Simulation summary

At the HSE06 on r2SCAN geometries level, an O atom (neighbours Ga at 1.83 Å (which has 3 O), Zn at 1.99 Å (4 O), Zn at 2.17 Å (5 O), Zn at 2.29 Å (5 O); 2.86 Å from the defect) at an O vacancy (charge +1; the missing O was bonded to 1 Ga and 3 Zn; nearest metals Ga at 1.5 Å, Zn at 1.9 Å, Zn at 2.2 Å, Zn at 2.3 Å and Zn at 3.4 Å) in amorphous oxide of Ga and Zn in the atomic ratio 1:5 (remark: not checked against measurements; a learned potential made the glass; this form is never the stable one in HSE06) shows an isotropic ¹⁷O hyperfine coupling of -34.5 MHz, a principal ¹⁷O hyperfine value (smallest in size) of -20.5 MHz, a principal ¹⁷O hyperfine value (middle in size) of -21.0 MHz and a principal ¹⁷O hyperfine value (largest in size) of -62.1 MHz. At the HSE06-D3(BJ)//r2SCAN+rVV10 with a CCSD(T) cluster correction level, the etch step (*O)3Zr(OH) + HF(g) → (*O)3ZrF + H2O(g) (HF replacing OH; Zr in place of the reacting Si atom) on hydroxylated (101) face of α-cristobalite (SiO2) bearing 4.9 Q³ silanols per nm² (cell area 1.63 nm²) (remark: r2SCAN+rVV10 missed its lab check on barriers; a barrierless path may exist; a higher saddle may lie on the way; the saddle covers only a later part of the step; the saddle covers only part of the step) shows a reverse barrier (from the adsorbed products) of 0.04 eV. At the r²SCAN level, wurtzite Al0.75Sc0.25N doped with 16.7% Y on the cation sites (film orientation (0001), 0% biaxial strain, single quasi-random Al28Sc12Y8N48 supercell, mono-domain) (remark: not checked against measurements) shows an elastic constant C11 of 263 GPa, an elastic constant C12 of 141 GPa, an elastic constant C13 of 126 GPa, an elastic constant C33 of 195 GPa and an elastic constant C44 of 90 GPa. At the r2SCAN+rVV10 level, polar orthorhombic (Pca21) ZrO2 with Lu on 6.25% of the cation sites and compensating vacancies on 1.56% of the O sites ((111) film at +2% biaxial strain, one quasi-random Zr30Lu2O63 cell, single domain, axis 1 the long one and 3 along the polarization as counted from fluorite) (remark: not checked against measurements) shows an elastic constant C44 of 73 GPa, an elastic constant C55 of 53 GPa and an elastic constant C66 of 91 GPa.